With r²SCAN, we obtain for a (010)-oriented surface of cesium rubidium gold phosphide (CsRbAuP) (Ama2, orthorhombic) (slab thickness = 11.4 Å) a specific surface energy of 0.48 J m-2.

With r²SCAN, we obtain for a (100)-oriented surface of potassium palladium sulfide (K2PdS2) (Immm, orthorhombic) (slab thickness = 9.0 Å) a specific surface energy of 0.95 J m-2.

Calculations on a (100)-oriented surface of Cu-Zn-Al compound CuZn2Al (Pmmn, orthorhombic) (slab thickness = 4.3 Å) with r²SCAN yield a specific surface energy of 0.89 J m-2.

Calculations on a (010)-oriented surface of Zr-Ti-Ir compound ZrTi4Ir (C2/m, monoclinic) (slab thickness = 4.5 Å) with r2SCAN+SOC (remark: doubtful: it includes the strain energy of another functional's geometry) yield a specific surface energy of 1.89 J m-2.

With HSEsol, we obtain for the (11-20) surface of TaAlN2 (P3m1) (6.2 Å film) (remark: doubtful: it includes the strain energy of another functional's geometry) a specific surface energy of 1.30 J m-2.

With r²SCAN, we obtain for a (100)-oriented surface of V-Au compound V8Au (I4/mmm, tetragonal) (slab thickness = 13.3 Å) (remark: doubtful: a missing or small moment may come from starting with too little spin, or none) a specific surface energy of 3.01 J m-2.

Calculations on CuAl2-type In2Ag(100) (slab thickness = 6.8 Å) with vdW-DF-cx (remark: doubtful: it includes the strain energy of another functional's geometry) yield a specific surface energy of 0.80 J m-2.

Calculations on a (110)-oriented surface of Rh-Ni-Al compound Rh2NiAl3 (P4/mmm, tetragonal) (slab thickness = 8.4 Å) with PBEsol yield a specific surface energy of 1.92 J m-2.